Calculated properties

## Fe2RhPt (P4/mmm)
DFT (r2SCAN) results
spectral extent of optical hyperbolicity: 0.01 eV
interband ε2 averaged over 800–2500 nm: 38

## Cu2La3Zn (Cmmm, #65)
DFT (r2SCAN) results
spectral extent of optical hyperbolicity: 0.00 eV
interband ε2 averaged over 800–2500 nm: 29

## Ga3IrLa2 (Fmmm, #69)
DFT (r2SCAN) results
spectral extent of optical hyperbolicity: 0.00 eV
interband ε2 averaged over 800–2500 nm: 42

## GaMoTa (I4mm, #107)
DFT (r2SCAN) results
spectral extent of optical hyperbolicity: 0.00 eV
interband ε2 averaged over 800–2500 nm: 27

## Hf2Ni6Pt (C2/m)
DFT (r2SCAN) results
spectral extent of optical hyperbolicity: 0.00 eV
interband ε2 averaged over 800–2500 nm: 47

## Mg5Zn2Al (P63/mmc)
DFT (r2SCAN) results
spectral extent of optical hyperbolicity: 0.00 eV
interband ε2 averaged over 800–2500 nm: 47

## Fe6GaTi (P4/mmm, #123)
DFT (r2SCAN) results
spectral extent of optical hyperbolicity: 0.00 eV
interband ε2 averaged over 800–2500 nm: 47

## AgLaZn (Imm2, #44)
DFT (r2SCAN) results
spectral extent of optical hyperbolicity: 0.00 eV
interband ε2 averaged over 800–2500 nm: 50

## Cu5Ga2Ir (Pbam, #55)
DFT (r2SCAN) results
spectral extent of optical hyperbolicity: 0.00 eV
interband ε2 averaged over 800–2500 nm: 52

## Ag3GaLa2Zn4 (P-4m2, #115)
DFT (r2SCAN) results
spectral extent of optical hyperbolicity: 0.00 eV
interband ε2 averaged over 800–2500 nm: 46

## Cu2Y2Zn15 (R-3m, #166)
DFT (r2SCAN) results
spectral extent of optical hyperbolicity: 0.00 eV
interband ε2 averaged over 800–2500 nm: 48

## C2Se2TiZr3 (P3m1, #156)
DFT (r2SCAN) results
spectral extent of optical hyperbolicity: 0.00 eV
interband ε2 averaged over 800–2500 nm: 32

## Ca2Ga4Ir3Mg (P-4m2, #115)
DFT (r2SCAN) results
spectral extent of optical hyperbolicity: 0.00 eV
interband ε2 averaged over 800–2500 nm: 49

## Au2Ga8Pd (C2/m, #12)
DFT (r2SCAN) results
spectral extent of optical hyperbolicity: 0.00 eV
interband ε2 averaged over 800–2500 nm: 64

## ZnGa5Al4 (I4)
DFT (r2SCAN) results
spectral extent of optical hyperbolicity: 0.00 eV
interband ε2 averaged over 800–2500 nm: 108

## Cu2InIr (P4/mmm, #123)
DFT (r2SCAN) results
spectral extent of optical hyperbolicity: 0.00 eV
interband ε2 averaged over 800–2500 nm: 29

## Mg5Ir2Cu (Pbam)
DFT (r2SCAN) results
spectral extent of optical hyperbolicity: 0.00 eV
interband ε2 averaged over 800–2500 nm: 59

## AuCaGaZn2 (Imm2, #44)
DFT (r2SCAN) results
spectral extent of optical hyperbolicity: 0.00 eV
interband ε2 averaged over 800–2500 nm: 30

## Hf5Co4 (C2/m)
DFT (r2SCAN) results
spectral extent of optical hyperbolicity: 0.00 eV
interband ε2 averaged over 800–2500 nm: 45

## PdSe2S2 (P-1)
DFT (r2SCAN) results
spectral extent of optical hyperbolicity: 0.00 eV
interband ε2 averaged over 800–2500 nm: 27

## AuFeY2 (P4/mmm, #123)
DFT (r2SCAN) results
spectral extent of optical hyperbolicity: 0.00 eV
interband ε2 averaged over 800–2500 nm: 38

## MgNiSc (Cmcm, #63)
DFT (r2SCAN) results
spectral extent of optical hyperbolicity: 0.00 eV
interband ε2 averaged over 800–2500 nm: 36

## BaPd5Sn3 (Cmcm, #63)
DFT (r2SCAN) results
spectral extent of optical hyperbolicity: 0.00 eV
interband ε2 averaged over 800–2500 nm: 43

## In5Pd6Zr (Immm, #71)
DFT (r2SCAN) results
spectral extent of optical hyperbolicity: 0.00 eV
interband ε2 averaged over 800–2500 nm: 47